Task: estimate the r²SCAN+D3(BJ) result for Mg2Pb3S3Se2 (space group Imm2) (remark: doubtful: it includes the strain energy of another functional's geometry).
Answer: formation energy -1.01 eV per atom

Q: What does SevenNet-l3i5 (machine-learned potential) give for Ru2RhNi2Pt5 (space group R-3m)?
A: The elastic tensor component C11 is 347.6 GPa, the elastic tensor component C12 is 226.1 GPa, the elastic tensor component C13 is 144.4 GPa, the elastic tensor component C33 is 411.4 GPa and the elastic tensor component C44 is 23.08 GPa.

Task: estimate the PET-OMat-S (machine-learned potential) result for ZnPbSi4N2 (space group P-6m2) (remark: doubtful: it includes the strain energy of another functional's geometry).
Answer: formation energy 0.18 eV per atom

Task: estimate the r2SCAN result for In3AlP3As (space group Pm).
Answer: calculated VBM–CBM gap 1.22 eV